Relaxed structures from a DFT study of Ga on Al's site at the Al core of the 90° Shockley partial in AlSb (F-43m)

They can include metastable forms and reference structures, such as a clean host or a free molecule. Learned potentials proposed many of the starting structures, and made any amorphous part.

The defect in the dipole's cell (Al287GaSb288, charge -2), relaxed in r2SCAN:
576
Lattice="21.3824 -21.4636 0.0156 23.9224 21.4636 -0.0279 0 0 17.4789" pbc="T T T"
Sb 22.239 -18.338 0.02
Al 24.737 -17.433 0.022
Sb 17.061 -14.754 0.015
Sb 24.628 -14.756 0.017
Al 19.589 -13.855 0.02
Al 27.116 -13.816 0.01
Sb 11.956 -11.176 0.023
Sb 19.559 -11.172 0.017
Sb 27.085 -11.153 0.01
Al 22.087 -10.279 0.016
Sb 22.128 -7.599 0.019
Sb 29.614 -7.615 0.01
Al 32.128 -6.756 0.027
Al 9.369 -6.668 0.022
Al 17.094 -6.691 0.01
Al 24.655 -6.695 0.018
Sb 32.176 -4.091 0.024
Sb 9.273 -3.988 0.024
Sb 17.227 -4.014 0.006
Sb 24.789 -4.016 0.02
Al 4.173 -3.117 0.017
Al 19.797 -3.126 0.017
Al 27.323 -3.11 0.019
Sb 20.174 -0.465 0.017
Al 1.235 0.453 0.029
Al 22.71 0.454 0.021
Sb 23.028 3.123 0.013
Sb 38.569 3.069 0.006
Sb 15.628 3.263 -0.001
Al 25.569 4.03 0.018
Al 33.302 3.958 0.047
Al 41.088 4.023 -0.005
Al 18.122 4.081 0.011
Sb 18.199 6.735 0.011
Sb 25.688 6.709 0.011
Sb 33.321 6.662 0.012
Al 20.699 7.62 0.006
Al 28.227 7.595 0.017
Al 35.87 7.573 0.001
Sb 13.205 10.262 -0.005
Sb 20.722 10.287 0.005
Sb 28.264 10.279 0.006
Al 15.723 11.095 0.007
Al 23.226 11.191 -0.001
Al 30.797 11.175 0.014
Sb 15.706 13.741 0.023
Sb 23.185 13.866 -0.007
Sb 30.769 13.862 -0.001
Al 18.177 14.691 -0.017
Al 25.695 14.764 -0.008
Sb 25.581 17.439 -0.017
Al 20.538 18.321 -0.021
Al 34.697 -3.292 0.139
Sb 3.79 -0.45 0.095
Al 8.646 0.435 0.067
Al 15.088 0.674 0.326
Sb 35.175 -0.678 0.495
Al 12.723 0.667 1.403
Sb 13.318 -3.89 2.023
Sb 37.807 -0.646 2.025
Al 13.258 -6.597 2.122
Sb 11.934 3.175 2.063
Al 9.469 7.642 2.129
Sb 18.474 -18.327 2.2
Al 20.985 -17.423 2.205
Sb 20.867 -14.748 2.201
Sb 28.36 -14.719 2.179
Al 15.745 -13.895 2.202
Al 23.38 -13.852 2.2
Sb 15.747 -11.188 2.194
Sb 23.345 -11.176 2.198
Sb 30.821 -11.171 2.176
Al 18.288 -10.28 2.204
Al 25.854 -10.266 2.2
Al 33.335 -10.337 2.194
Al 10.693 -10.237 2.213
Sb 33.321 -7.692 2.208
Sb 18.334 -7.589 2.21
Sb 25.89 -7.594 2.2
Sb 10.705 -7.521 2.203
Al 35.842 -6.912 2.238
Al 20.88 -6.7 2.206
Al 28.404 -6.698 2.197
Sb 5.491 -3.993 2.211
Sb 21.022 -4.019 2.214
Sb 28.517 -4.025 2.205
Al 38.234 -3.28 2.179
Al 31.041 -3.151 2.224
Al 15.965 -3.068 2.167
Al 23.573 -3.109 2.208
Al 8.017 -3.04 2.249
Sb 31.336 -0.479 2.218
Sb 23.95 -0.444 2.202
Al 19.037 0.442 2.227
Al 26.538 0.451 2.181
Al 42.795 0.468 2.165
Sb 4.601 3.118 2.19
Sb 19.292 3.117 2.195
Sb 26.844 3.124 2.189
Al 37.166 3.875 2.188
Al 21.803 4.027 2.199
Al 29.429 3.98 2.206
Al 7.059 4.083 2.15
Al 14.379 4.154 2.155
Sb 37.13 6.604 2.179
Sb 21.924 6.703 2.191
Sb 29.507 6.677 2.192
Sb 14.447 6.795 2.189
Al 16.962 7.609 2.196
Al 24.44 7.613 2.193
Al 32.063 7.557 2.221
Sb 16.971 10.262 2.204
Sb 24.48 10.293 2.187
Sb 32.089 10.269 2.196
Al 19.465 11.169 2.189
Al 27.002 11.194 2.188
Sb 19.422 13.836 2.184
Sb 26.976 13.877 2.181
Al 21.914 14.747 2.178
Al 29.501 14.787 2.187
Sb 21.796 17.417 2.167
Al 24.283 18.331 2.166
Sb 23.938 21.004 2.174
Sb 35.814 -4.296 2.303
Sb 16.542 -0.448 2.26
Al 5.103 0.462 2.26
Sb 34.519 3.051 2.259
Sb 7.705 -0.366 2.422
Al 33.821 0.446 2.438
Sb 12.764 -0.403 3.935
Sb 14.503 -7.522 4.343
Al 12.16 -3.001 4.268
Sb 41.547 -0.453 4.317
Al 38.943 0.403 4.262
Sb 15.547 3.113 4.318
Al 41.074 4.01 4.349
Al 10.732 4.124 4.273
Sb 10.718 6.78 4.299
Al 20.542 18.343 4.347
Sb 22.25 -18.331 4.389
Al 24.749 -17.426 4.392
Sb 17.059 -14.768 4.38
Sb 24.631 -14.752 4.385
Al 19.587 -13.864 4.384
Al 27.13 -13.846 4.38
Sb 11.956 -11.193 4.39
Sb 19.564 -11.182 4.382
Sb 27.089 -11.176 4.38
Al 22.091 -10.284 4.383
Al 29.592 -10.282 4.367
Al 14.481 -10.235 4.368
Sb 22.138 -7.605 4.383
Sb 29.606 -7.623 4.381
Al 32.115 -6.764 4.39
Al 17.067 -6.659 4.39
Al 24.661 -6.691 4.385
Al 9.449 -6.544 4.393
Sb 32.146 -4.115 4.421
Sb 39.471 -4.085 4.394
Sb 17.165 -3.97 4.4
Sb 24.803 -4.018 4.385
Sb 9.479 -3.81 4.399
Al 4.143 -3.13 4.385
Al 19.758 -3.108 4.39
Al 27.334 -3.105 4.401
Sb 35.12 -0.681 4.39
Sb 3.78 -0.458 4.384
Sb 27.706 -0.447 4.399
Al 15.264 0.426 4.416
Al 1.252 0.463 4.365
Al 22.703 0.454 4.399
Sb 23.041 3.123 4.377
Sb 30.668 3.075 4.415
Sb 38.543 3.076 4.358
Sb 8.237 3.26 4.366
Al 18.051 4.006 4.371
Al 25.584 4.029 4.374
Sb 33.321 6.626 4.426
Sb 18.167 6.68 4.377
Sb 25.703 6.714 4.37
Al 20.673 7.585 4.374
Al 28.242 7.61 4.369
Al 35.866 7.552 4.373
Al 13.212 7.652 4.37
Sb 13.206 10.298 4.375
Sb 20.708 10.258 4.368
Sb 28.289 10.304 4.366
Al 15.727 11.118 4.397
Al 23.212 11.173 4.371
Al 30.827 11.22 4.373
Sb 15.707 13.762 4.423
Sb 23.173 13.849 4.363
Sb 30.836 13.929 4.364
Al 18.176 14.714 4.376
Al 25.681 14.75 4.362
Sb 25.56 17.424 4.353
Al 34.636 -3.256 4.453
Sb 20.144 -0.447 4.46
Al 30.289 0.392 4.525
Al 33.281 3.909 4.476
Al 8.821 0.67 4.707
Al 11.181 0.658 5.786
Sb 11.909 3.171 6.439
Sb 15.759 -11.167 6.548
Sb 30.832 -11.169 6.546
Al 13.253 -6.6 6.549
Sb 13.309 -3.891 6.542
Sb 37.934 -0.483 6.532
Al 42.806 0.46 6.499
Al 14.402 4.043 6.516
Sb 14.433 6.71 6.535
Al 9.48 7.636 6.5
Sb 19.434 13.807 6.546
Sb 26.966 13.857 6.544
Al 21.917 14.749 6.547
Al 29.488 14.76 6.543
Sb 21.804 17.425 6.533
Al 24.293 18.339 6.541
Sb 23.983 21.019 6.537
Sb 18.456 -18.335 6.566
Al 20.974 -17.433 6.573
Sb 20.861 -14.753 6.572
Sb 28.362 -14.711 6.579
Al 15.774 -13.863 6.562
Al 23.377 -13.857 6.571
Sb 23.341 -11.179 6.569
Al 18.298 -10.277 6.563
Al 25.851 -10.267 6.562
Al 33.339 -10.303 6.571
Al 10.691 -10.242 6.572
Sb 33.333 -7.655 6.579
Sb 18.342 -7.595 6.558
Sb 25.889 -7.595 6.569
Sb 10.703 -7.526 6.574
Al 35.84 -6.815 6.615
Al 20.884 -6.706 6.563
Al 28.404 -6.694 6.566
Sb 5.466 -4.028 6.56
Sb 21.02 -4.031 6.559
Sb 28.527 -4.029 6.582
Al 38.226 -3.154 6.564
Al 7.979 -3.063 6.566
Al 23.565 -3.119 6.562
Al 15.921 -3.037 6.607
Al 31.021 -3.046 6.586
Sb 23.919 -0.455 6.569
Sb 31.708 -0.487 6.599
Al 18.824 0.448 6.629
Al 4.894 0.453 6.612
Al 26.449 0.467 6.553
Sb 34.693 3.003 6.647
Sb 4.598 3.13 6.566
Sb 19.267 3.106 6.56
Sb 26.819 3.135 6.565
Al 21.792 4.011 6.556
Al 29.39 4.025 6.569
Al 37.232 3.956 6.568
Al 7.067 4.092 6.579
Sb 21.918 6.692 6.556
Sb 29.488 6.711 6.564
Sb 37.172 6.66 6.555
Al 16.941 7.58 6.562
Al 24.438 7.598 6.554
Al 32.043 7.582 6.584
Sb 16.965 10.24 6.577
Sb 24.477 10.278 6.552
Sb 32.082 10.286 6.564
Al 19.464 11.143 6.554
Al 26.999 11.176 6.551
Sb 35.807 -4.171 6.652
Sb 7.382 -0.442 6.67
Sb 16.211 -0.365 6.775
Al 35.303 0.353 6.793
Sb 11.149 -0.43 8.298
Al 11.792 -3.029 8.629
Al 30.207 0.4 8.576
Al 39.174 0.445 8.647
Al 10.745 4.109 8.636
Sb 27.089 -11.152 8.749
Al 14.487 -10.271 8.737
Al 29.599 -10.274 8.731
Sb 14.533 -7.575 8.711
Sb 29.619 -7.611 8.747
Al 17.088 -6.695 8.746
Sb 39.477 -4.125 8.715
Sb 17.22 -4.018 8.741
Al 19.788 -3.13 8.748
Al 27.294 -3.107 8.739
Sb 20.156 -0.469 8.745
Sb 41.678 -0.469 8.716
Sb 27.637 -0.446 8.737
Al 22.685 0.456 8.736
Sb 8.303 3.123 8.731
Sb 23.024 3.123 8.747
Sb 30.645 3.076 8.739
Sb 38.578 3.084 8.75
Sb 15.633 3.263 8.736
Al 25.565 4.031 8.746
Al 41.095 4.036 8.733
Al 18.126 4.079 8.747
Sb 18.202 6.733 8.747
Sb 25.686 6.71 8.746
Sb 10.711 6.763 8.681
Al 13.217 7.612 8.717
Al 20.703 7.617 8.743
Al 35.853 7.557 8.733
Sb 13.21 10.263 8.722
Sb 20.725 10.284 8.743
Sb 28.262 10.283 8.744
Al 23.229 11.187 8.737
Sb 23.189 13.862 8.731
Sb 30.769 13.862 8.737
Al 18.182 14.682 8.726
Al 25.698 14.762 8.732
Sb 25.587 17.437 8.724
Al 20.547 18.313 8.725
Sb 22.245 -18.336 8.76
Al 24.742 -17.432 8.763
Sb 24.632 -14.754 8.756
Sb 17.063 -14.747 8.753
Al 19.591 -13.852 8.757
Al 27.121 -13.815 8.752
Sb 11.949 -11.189 8.76
Sb 19.558 -11.17 8.754
Al 22.086 -10.279 8.753
Sb 22.123 -7.602 8.755
Al 9.369 -6.666 8.761
Al 24.647 -6.698 8.751
Al 32.129 -6.744 8.763
Sb 32.17 -4.082 8.762
Sb 9.275 -3.986 8.767
Sb 24.77 -4.024 8.755
Al 4.177 -3.116 8.76
Al 8.662 0.433 8.825
Al 1.256 0.457 8.784
Al 33.263 3.891 8.779
Sb 33.313 6.615 8.756
Al 28.224 7.599 8.75
Al 15.717 11.127 8.757
Al 30.797 11.175 8.75
Sb 15.691 13.783 8.786
Al 34.69 -3.299 8.898
Sb 3.806 -0.448 8.853
Al 15.093 0.675 9.063
Sb 35.164 -0.681 9.349
Al 12.727 0.669 10.141
Sb 37.814 -0.654 10.653
Sb 13.32 -3.894 10.763
Sb 11.936 3.176 10.801
Sb 18.483 -18.322 10.936
Al 20.993 -17.42 10.944
Sb 20.868 -14.746 10.939
Sb 28.364 -14.728 10.919
Al 15.741 -13.897 10.937
Al 23.38 -13.853 10.938
Sb 15.742 -11.19 10.932
Sb 23.34 -11.178 10.935
Sb 30.825 -11.174 10.911
Al 33.346 -10.354 10.924
Al 18.283 -10.284 10.941
Al 25.849 -10.272 10.936
Al 10.69 -10.238 10.948
Sb 33.334 -7.711 10.927
Sb 18.326 -7.594 10.948
Sb 25.878 -7.601 10.935
Sb 10.704 -7.522 10.941
Al 20.871 -6.705 10.942
Al 28.391 -6.71 10.927
Al 13.258 -6.6 10.861
Sb 28.483 -4.038 10.926
Al 38.247 -3.284 10.908
Al 30.998 -3.16 10.939
Al 15.966 -3.071 10.907
Al 23.545 -3.115 10.938
Sb 31.243 -0.48 10.86
Sb 23.859 -0.445 10.946
Al 26.406 0.472 10.906
Al 42.817 0.476 10.909
Sb 4.605 3.118 10.931
Sb 19.293 3.112 10.934
Sb 26.817 3.134 10.934
Al 37.161 3.88 10.921
Al 21.803 4.024 10.937
Al 29.402 4 10.93
Al 7.068 4.071 10.895
Al 14.381 4.154 10.892
Sb 37.12 6.606 10.915
Sb 21.924 6.701 10.931
Sb 29.494 6.692 10.934
Sb 14.448 6.795 10.925
Al 9.471 7.639 10.864
Al 16.964 7.606 10.931
Al 24.439 7.613 10.931
Al 32.056 7.552 10.949
Sb 16.974 10.26 10.937
Sb 24.482 10.293 10.926
Sb 32.087 10.265 10.932
Al 19.469 11.161 10.928
Al 27.003 11.196 10.927
Sb 19.43 13.827 10.923
Sb 26.98 13.879 10.921
Al 21.921 14.74 10.918
Al 29.505 14.791 10.925
Sb 21.806 17.412 10.908
Al 24.292 18.329 10.908
Sb 23.951 21.002 10.924
Al 35.832 -6.861 11.015
Sb 5.499 -3.988 10.952
Sb 21.001 -4.025 10.951
Al 8.024 -3.027 10.994
Sb 16.54 -0.45 11.002
Al 19.037 0.438 10.968
Al 5.125 0.465 11.015
Sb 34.51 3.015 11.02
Sb 35.792 -4.217 11.109
Sb 7.733 -0.351 11.194
Al 33.723 0.429 11.288
Sb 12.765 -0.409 12.672
Al 38.903 0.44 12.941
Al 12.159 -3.007 13.008
Sb 41.498 -0.46 13.015
Al 30.092 0.445 13.041
Al 10.722 4.126 13.004
Sb 10.716 6.78 13.038
Sb 22.251 -18.333 13.129
Al 24.75 -17.431 13.131
Sb 17.059 -14.761 13.117
Sb 24.625 -14.76 13.124
Al 19.588 -13.863 13.121
Al 27.124 -13.862 13.117
Sb 11.954 -11.188 13.127
Sb 19.56 -11.182 13.12
Sb 27.073 -11.197 13.117
Al 22.086 -10.288 13.12
Al 29.577 -10.321 13.102
Al 14.481 -10.235 13.107
Sb 29.569 -7.67 13.112
Sb 22.126 -7.61 13.12
Sb 14.502 -7.522 13.084
Al 32.09 -6.888 13.112
Al 17.067 -6.661 13.131
Al 24.647 -6.701 13.118
Al 9.451 -6.544 13.132
Sb 32.074 -4.256 13.1
Sb 39.475 -4.095 13.123
Sb 17.163 -3.972 13.143
Sb 24.77 -4.027 13.118
Sb 9.481 -3.812 13.141
Al 4.148 -3.128 13.126
Al 19.755 -3.111 13.135
Al 27.293 -3.123 13.111
Sb 3.781 -0.458 13.127
Sb 27.573 -0.451 13.106
Al 1.254 0.463 13.113
Sb 15.546 3.112 13.058
Sb 23.032 3.125 13.124
Sb 30.651 3.09 13.14
Sb 38.553 3.104 13.085
Sb 8.241 3.237 13.111
Al 18.053 4 13.11
Al 25.571 4.039 13.117
Al 41.093 4.021 13.083
Sb 18.169 6.672 13.112
Sb 25.697 6.721 13.115
Al 13.212 7.644 13.108
Al 20.674 7.581 13.114
Al 28.236 7.619 13.112
Al 35.863 7.558 13.108
Sb 13.205 10.29 13.114
Sb 20.71 10.254 13.11
Sb 28.288 10.31 13.109
Al 15.728 11.103 13.13
Al 23.214 11.17 13.111
Al 30.826 11.224 13.108
Sb 23.178 13.846 13.104
Sb 30.837 13.931 13.102
Al 18.181 14.701 13.113
Al 25.685 14.749 13.103
Sb 25.565 17.424 13.096
Al 20.541 18.335 13.079
Sb 20.128 -0.449 13.214
Al 15.266 0.426 13.16
Al 22.678 0.458 13.163
Al 33.281 3.924 13.211
Sb 33.313 6.636 13.162
Sb 15.714 13.747 13.158
Al 34.507 -3.318 13.282
Ga 8.903 0.664 13.463
Sb 33.989 -0.694 13.761
Al 11.207 0.657 14.527
Sb 31.381 -0.665 15.088
Sb 37.92 -0.504 15.184
Al 42.75 0.454 15.227
Sb 11.898 3.177 15.174
Al 9.476 7.628 15.24
Sb 18.451 -18.337 15.303
Al 20.971 -17.437 15.311
Sb 20.854 -14.759 15.311
Sb 28.359 -14.717 15.318
Al 23.37 -13.866 15.31
Al 15.789 -13.848 15.304
Sb 15.765 -11.156 15.289
Sb 23.329 -11.19 15.309
Sb 30.827 -11.179 15.287
Al 18.304 -10.272 15.304
Al 25.838 -10.288 15.3
Al 33.338 -10.326 15.315
Al 10.693 -10.239 15.313
Sb 33.327 -7.68 15.323
Sb 18.346 -7.591 15.3
Sb 25.86 -7.619 15.306
Sb 10.705 -7.525 15.313
Al 35.839 -6.857 15.346
Al 28.375 -6.75 15.302
Al 20.888 -6.704 15.306
Al 13.255 -6.6 15.29
Sb 28.441 -4.086 15.304
Sb 5.469 -4.027 15.3
Sb 21.023 -4.029 15.304
Sb 13.311 -3.891 15.283
Al 30.96 -3.295 15.282
Al 38.21 -3.185 15.286
Al 7.979 -3.055 15.303
Al 23.569 -3.118 15.311
Sb 23.924 -0.453 15.325
Al 4.903 0.455 15.346
Al 26.45 0.479 15.315
Sb 4.597 3.131 15.306
Sb 19.265 3.107 15.305
Sb 26.813 3.143 15.307
Al 14.398 4.038 15.255
Al 21.789 4.012 15.304
Al 29.381 4.027 15.303
Al 37.268 4.003 15.309
Al 7.067 4.086 15.313
Sb 14.429 6.707 15.278
Sb 21.916 6.693 15.301
Sb 29.488 6.712 15.303
Sb 37.186 6.694 15.291
Al 16.941 7.565 15.296
Al 24.436 7.6 15.3
Al 32.039 7.599 15.319
Sb 16.97 10.221 15.306
Sb 24.477 10.28 15.296
Sb 32.08 10.298 15.3
Al 19.464 11.141 15.293
Al 26.999 11.178 15.295
Sb 19.435 13.808 15.287
Sb 26.967 13.858 15.287
Al 21.917 14.75 15.284
Al 29.49 14.761 15.283
Sb 21.8 17.428 15.271
Al 24.29 18.341 15.277
Sb 23.942 21.017 15.262
Sb 35.801 -4.212 15.393
Al 15.924 -3.037 15.351
Sb 7.391 -0.433 15.382
Al 18.824 0.449 15.385
Sb 34.728 3.083 15.388
Sb 16.211 -0.365 15.521
Al 35.458 0.481 15.611
Sb 11.137 -0.43 17.035
Al 11.79 -3.03 17.366
Sb 41.619 -0.467 17.449
Sb 27.766 -0.449 17.43
Al 30.369 0.445 17.422
Al 39.077 0.402 17.402
Al 10.739 4.107 17.38
Sb 10.707 6.761 17.424
Al 14.495 -10.263 17.48
Al 29.597 -10.278 17.472
Sb 14.538 -7.568 17.453
Sb 39.467 -4.11 17.454
Sb 8.297 3.125 17.472
Sb 30.696 3.112 17.457
Al 13.213 7.611 17.462
